Simulation summary

Crystal  Space group  System  Functional  Remark  Result
Li1 Na1 O4 P1 Tl1  I-4  -  LDA  -  effective mass of electrons 0.69 m_e
PtCoGeSi  P4mm  on the lattice of PtTiGeSi  MVS  -  mean carrier speed at the Fermi energy 2.266 10⁵ m/s; largest atomic spin magnetic moment 1.108 Bohr magnetons
IrCo5Ni  I4mm  -  PBEsol  -  magnetic moment per atom 1.22 μ_B/atom
Co1 In1 Mg1 Zr1  P4_2/mmc  -  HLE17  -  magnetic moment per atom 0.32 μ_B/atom
C8H8OS2  P-1  +1% biaxial strain in the (001) plane  r2SCAN+D3(BJ)  -  maximum first-shell C–neighbour separation r_max 1.504 Å; out-of-plane strain normal to (001) -0.395 %
Pt4Ni3PdAu4Al4  I4mm  -  PBEsol  -  near-Fermi-level density of states (DOS, window half-width ≈ 0.4 eV) 0.356 states/eV per atom
YAlN2  C2/m  -  PET-OMAD-S (machine-learned potential)  -  Hill-averaged shear modulus GH 119.4 GPa; Hill Young's modulus EH 290.1 GPa; isotropic Poisson ratio (VRH) 0.215; aggregate compressional wave velocity VP 7.981 km/s; isotropic aggregate VS 4.810 km/s; ΘD (elastic) 700.0 K
Ge1 Sr1 Te2  P4/mmm  -  WC  doubtful: the result may have an error that comes from the set-up or the analysis  effective mass of electrons 0.13 m_e
Bi2 O6 W1  C2/m  -1.5% strain applied along the [010] axis  PBEsol  -  direction-averaged hole mass mh (harmonic mean) 2.003 m_e; E_strained − E_unstrained 3.079 meV per atom; σ (uniaxial, tension positive) -4.654 GPa
HfTa2W8  C2/m  +1.5% uniaxial strain along [001], other dimensions held  PET-OMat-S (machine-learned potential)  -  E_strained − E_unstrained 4.300 meV per atom; σ (uniaxial, tension positive) 5.336 GPa
Nb10 Si7  P-31m  -  PBEsol  without LO-TO splitting  highest phonon wavenumber at q = 0 (without LO–TO splitting) 445 1/cm
Na2HF  P4/mmm  -  HSE06  -  calculated minimum direct band gap 6.260 eV; optical transition energy (median) 9.076 eV